First-principles data

crystalline InAlP$_2$ (P-4m2) with 3.4×10²⁰ cm⁻³ of Zn impurities at 3.12% In-site occupancy, ordered alloy phase, periodic dopants in the neutral charge state, undoped r2SCAN lattice vectors, spin-orbit effects omitted / LAK on r2SCAN geometries (remark: not checked against measurements) / dopant scattering potential for holes (rms matrix element times cell volume, between states 0.48 Å⁻¹ apart and 0.17 eV from the band edge) 130 eV Å³